{"formula": "NbTa₂Ge₆", "sg": "C222, no. 21", "xc": "DFT (PBEsol)", "DOS near EF (about ±0.4 eV) [states/eV per atom]": 0.347}
{"formula": "Ni2CdO4", "sg": "I41/a", "xc": "r2SCAN meta-GGA", "DOS near EF (about ±0.4 eV) [states/eV per atom]": 0.127, "spin polarisation of the electronic states near the Fermi level [%]": 99.53, "maximum site-projected spin moment [μ_B]": 0.850}
{"formula": "MgAg6Zn", "sg": "P4/mmm", "xc": "DFT (PBEsol)", "DOS near EF (about ±0.4 eV) [states/eV per atom]": 0.282}
{"formula": "Ni₆PtMn", "sg": "P4/mmm, no. 123", "xc": "r2SCAN meta-GGA", "DOS near EF (about ±0.4 eV) [states/eV per atom]": 0.927, "spin polarisation of the electronic states near the Fermi level [%]": -61.05, "maximum site-projected spin moment [μ_B]": 3.611}
{"formula": "HfTa2Nb3N6", "sg": "Pm", "case": "neutral C interstitial, 24-atom cell", "xc": "r2SCAN meta-GGA", "DOS near EF (about ±0.4 eV) [states/eV per atom]": 0.221}
{"formula": "4H(b)-TaSe₂", "xc": "r2SCAN+D3(BJ)", "DOS near EF (about ±0.4 eV) [states/eV per atom]": 0.524}
{"formula": "GaCr₂C MAX phase", "case": "neutral C monovacancy (V(C)), periodic cell with 32 atoms", "xc": "r2SCAN meta-GGA", "DOS near EF (about ±0.4 eV) [states/eV per atom]": 0.710}
{"formula": "Pd₂LaGe₂", "sg": "I4/mmm, no. 139", "case": "Ga substitutional on Ge (Ga(Ge)), dopant: Ga, 10%", "xc": "r2SCAN meta-GGA", "DOS near EF (about ±0.4 eV) [states/eV per atom]": 0.562}
{"formula": "Mn3Fe5", "sg": "Im-3m", "xc": "DFT (PBEsol)", "DOS near EF (about ±0.4 eV) [states/eV per atom]": 1.269, "spin polarisation of the electronic states near the Fermi level [%]": 52.17, "maximum site-projected spin moment [μ_B]": 2.101}
{"formula": "ε-TiO", "case": "Pb substitutional on Ti (Pb(Ti)) (6-fold site), dopant: Pb, 5.56%", "xc": "DFT (PBEsol)", "DOS near EF (about ±0.4 eV) [states/eV per atom]": 0.215}
{"formula": "RuCo2IrSi8", "sg": "Cmmm", "xc": "LAK", "DOS near EF (about ±0.4 eV) [states/eV per atom]": 0.323}
{"formula": "Y2CH2", "sg": "P-3m1", "case": "B substituting for C, 1 in 6", "xc": "LDA (VWN)", "DOS near EF (about ±0.4 eV) [states/eV per atom]": 0.339}